formula & system & functional & remark & result \\
\hline
2H-MoS2 (P63/mmc) with Ru on 4.17% of the Mo sites (7.7×10²⁰ cm⁻³) & bulk layered crystal, periodic array of neutral dopants, at the undoped r2SCAN+rVV10 lattice, site symmetry mm2, no spin-orbit coupling & r2SCAN on r2SCAN+rVV10 geometries & not checked against measurements; another form is close in energy, and other methods may prefer it; the valence band edge is ill-defined & calculated mean energy of the second-lowest impurity band in the gap relative to the VBM 0.89 eV; calculated lowest energy of the second-lowest impurity band in the forbidden gap, measured from the valence-band maximum 0.73 eV; calculated top of the second-lowest impurity band in the gap above the valence band edge 0.97 eV; occupation fraction of the 2nd-lowest gap-state impurity band 0.0 %; fraction on the ruthenium atom of the second-lowest impurity band in the gap 25 %; ruthenium-neighbour weight of the 2nd-lowest impurity band in the gap 13 % \\
C2/m β-Ga$_2$O$_3$ with 5.56% I-for-O substitution (3.2×10²¹ dopants per cm³) & periodic neutral dopants, site beside 3 Ga (1 of them tetrahedral), r2SCAN lattice of the undoped material, SOC not included & TASK on r2SCAN geometries & not checked against measurements; the valence band edge is ill-defined & calculated mean energy of the second-lowest impurity band in the gap relative to the VBM 0.62 eV; calculated lowest energy of the second-lowest impurity band in the forbidden gap, measured from the valence-band maximum 0.42 eV; calculated top of the second-lowest impurity band in the gap above the valence band edge 0.94 eV; occupation fraction of the 2nd-lowest gap-state impurity band 100 %; fraction on the iodine atom of the second-lowest impurity band in the gap 38 %; iodine-neighbour weight of the 2nd-lowest impurity band in the gap 5 % \\
bulk GaN (P63mc) in which arsenic occupies 6.25% of the nitrogen positions (impurity density 2.7×10²¹ cm⁻³) & regularly spaced neutral dopants, constrained to the pristine r2SCAN cell, no SO coupling & r²SCAN & not checked against measurements; the valence band edge is ill-defined & calculated mean energy of the second-lowest impurity band in the gap relative to the VBM 0.66 eV; calculated lowest energy of the second-lowest impurity band in the forbidden gap, measured from the valence-band maximum -0.03 eV; calculated top of the second-lowest impurity band in the gap above the valence band edge 1.18 eV; occupation fraction of the 2nd-lowest gap-state impurity band 100 %; fraction on the arsenic atom of the second-lowest impurity band in the gap 30 %; arsenic-neighbour weight of the 2nd-lowest impurity band in the gap 25 % \\
In2O3 (Ia-3) with Se on 1.04% of the O sites (4.8×10²⁰ cm⁻³) & periodic array of neutral dopants, at the undoped r2SCAN lattice, no spin-orbit coupling & TASK on r2SCAN geometries & not checked against measurements & calculated mean energy of the second-lowest impurity band in the gap relative to the VBM 0.46 eV; calculated lowest energy of the second-lowest impurity band in the forbidden gap, measured from the valence-band maximum 0.45 eV; calculated top of the second-lowest impurity band in the gap above the valence band edge 0.47 eV; occupation fraction of the 2nd-lowest gap-state impurity band 100 %; fraction on the selenium atom of the second-lowest impurity band in the gap 26 %; selenium-neighbour weight of the 2nd-lowest impurity band in the gap 9 % \\